Computed values

crystal	system	method	remark	result
a-InGaZnO4 at a low density of 4.75 g/cm³	In atom (bonded to 5 O at 2.05 to 2.51 Å), defect-free, melt-quenched sample 1	LAK on r2SCAN geometries	such values missed their lab check, which had only other elements; a learned potential made the glass; the sign means little, as η is near 1	¹¹⁵In nuclear quadrupole coupling constant (C_Q) -135 MHz
amorphous In-Ga-Zn oxide (In:Ga:Zn = 1:1:2)	In atom (bonded to 6 O; 3.88 Å from the defect) at interstitial H (charge -1; as H on metal; nearest metals Ga at 1.6 Å, Zn at 2.1 Å, Ga at 2.6 Å, Zn at 2.7 Å and Ga at 3.1 Å)	LAK on r2SCAN geometries	such values missed their lab check, which had only other elements; a learned potential made the glass; usually not the lowest form at this charge	¹¹⁵In nuclear quadrupole coupling constant (C_Q) 261 MHz
amorphous indium-zinc oxide (2:1 In:Zn)	In atom (bonded to 5 O; to 6 O without the defect; 2.25 Å from the defect) at an O vacancy (charge 0; the missing O was bonded to 3 In; nearest metals In at 1.6 Å, In at 2.0 Å, In at 2.3 Å, In at 3.6 Å and In at 3.6 Å)	LAK on r2SCAN geometries	such values missed their lab check, which had only other elements; a learned potential made the glass; it may ionize in a larger cell	¹¹⁵In nuclear quadrupole coupling constant (C_Q) 177 MHz
In2O3 (amorphous)	In atom (bonded to 5 O; to 6 O without the defect; 2.52 Å from the defect) at an O vacancy holding one H (charge +1; as H on metal; the missing O was bonded to 4 In; nearest metals In at 1.9 Å, In at 2.2 Å, In at 2.3 Å, In at 2.5 Å and In at 3.7 Å)	r²SCAN	such values missed their lab check, which had only other elements; a learned potential made the glass	¹¹⁵In nuclear quadrupole coupling constant (C_Q) -279 MHz; quadrupole asymmetry parameter η 0.29